First-principles data

vdW-DF-C09 run on Pb5SnTe6 in P2/m, neutral Te-on-Pb antisite (site 2 of 3), 24-atom supercell, referenced to the pure elements (remark: doubtful: it includes the strain energy of another functional's geometry) finished: formation energy = 1.80 eV
SevenNet-0 (machine-learned potential) run on TaSn2SSe5 in Cm, neutral interstitial F atom, 27-atom supercell, referenced to the pure elements (remark: doubtful: it includes the strain energy of another functional's geometry) finished: formation energy = -1.28 eV
r2SCAN+D3(BJ) run on KMgCuS2 in P2/c, neutral Cu monovacancy, 40-atom supercell, referenced to the pure elements (remark: doubtful: it includes the strain energy of another functional's geometry) finished: formation energy = 1.45 eV
DFT (LDA) run on Cd6Se5Te in Pmm2, neutral interstitial F atom, 24-atom supercell, referenced to the pure elements (remark: doubtful: it includes the strain energy of another functional's geometry) finished: formation energy = -2.21 eV
DFT (r2SCAN) run on AgMnTiS4 in Imma, neutral Mn self-interstitial, 28-atom supercell, referenced to the pure elements (remark: doubtful: it includes the strain energy of another functional's geometry) finished: formation energy = -0.10 eV
PBEsol+D3(BJ) run on Ca2H3Br in P-3m1, neutral Ca vacancy, 54-atom cell, from the pure elements (remark: doubtful: it includes the strain energy of another functional's geometry) finished: formation energy = 3.66 eV
DFT (r2SCAN) run on Ba2AgGa4Ge3 in P-4m2, neutral Ga monovacancy (site 1 of 3), 30-atom supercell, referenced to the pure elements finished: formation energy = -0.02 eV
r2SCAN+D3(BJ)+SOC run on AgIn3As2Se2 in P-4m2, neutral As monovacancy, 32-atom supercell, referenced to the pure elements finished: formation energy = 2.89 eV
hybrid DFT (HSE06) run on La2IrRh3Ga4 in P-4m2, neutral Rh vacancy (site 3 of 3), 30-atom cell, from the pure elements (remark: doubtful: it includes the strain energy of another functional's geometry) finished: formation energy = 2.18 eV
DFT (r2SCAN) run on Mg2NbIr in F-43m, neutral Ir monovacancy, 64-atom supercell, referenced to the pure elements finished: formation energy = 5.74 eV
DFT (LDA) run on CaMoSiO5 in C2/c, neutral O monovacancy (site 3 of 3), 32-atom supercell, referenced to the pure elements (remark: doubtful: it includes the strain energy of another functional's geometry) finished: formation energy = 5.87 eV
r2SCAN-L run on Hf2Pt3Ni3 in P6_3/mmc, neutral Pt monovacancy, 48-atom supercell, referenced to the pure elements (remark: doubtful: it includes the strain energy of another functional's geometry) finished: formation energy = 2.17 eV
optB86b-vdW run on La6Rh2CoAu in R3, neutral La monovacancy (site 1 of 2), 30-atom supercell, referenced to the pure elements (remark: doubtful: it includes the strain energy of another functional's geometry) finished: formation energy = 1.41 eV
hybrid DFT (HSE06) run on Ca2Pt3AlGe4 in P-4m2, neutral Ca self-interstitial, 30-atom supercell, referenced to the pure elements (remark: doubtful: it includes the strain energy of another functional's geometry) finished: formation energy = 2.64 eV
r2SCAN+SOC run on Hf3Rh2NiGa2Al in Cm, neutral Hf monovacancy (site 2 of 2), 27-atom supercell, referenced to the pure elements (remark: doubtful: it includes the strain energy of another functional's geometry) finished: formation energy = 3.64 eV
DFT-PBEsol run on sodium hexachloropalladate(IV), neutral Na monovacancy in a sheet, 36-atom supercell, referenced to the pure elements finished: formation energy = 4.86 eV
DFT-PBEsol run on SnGe3SeTe3 in R3m, neutral Ge monovacancy (site 2 of 3), 32-atom supercell, referenced to the pure elements finished: formation energy = 0.20 eV
HSE06+D3(BJ) run on Hf2Zr2S5Se3 in P3m1, neutral S self-interstitial, 36-atom supercell, referenced to the pure elements (remark: doubtful: it includes the strain energy of another functional's geometry) finished: formation energy = 0.70 eV
DFT-PBEsol run on Fe2Pt in Fd-3m, neutral Fe-on-Pt antisite, in the platinum-rich limit, using a cell of 24 atoms finished: formation energy = 0.82 eV
r2SCAN+D3(BJ)-ATM run on YSc4AlN6 in P3m1, neutral Y-on-Al antisite, 48-atom supercell, referenced to the pure elements finished: formation energy = -0.34 eV
r2SCAN+D3(BJ)-ATM run on Pd2CuSn in P4/mmm, neutral Sn-on-Cu antisite, 32-atom cell, from the pure elements (remark: doubtful) finished: formation energy = 0.85 eV
r2SCAN+D4 run on Zn5SSe2Te2 in Cm, neutral Zn monovacancy (next to 1 S and 3 Se), 30-atom supercell, referenced to the pure elements finished: formation energy = 3.28 eV
DFT-PBEsol run on InGa5N5Sb in P3m1, neutral Ga monovacancy (site 3 of 5), 36-atom supercell, referenced to the pure elements finished: formation energy = 6.34 eV
r2SCAN+D4 run on ThSiSe in I4/mmm, neutral Se monovacancy, 30-atom supercell, referenced to the pure elements finished: formation energy = 4.38 eV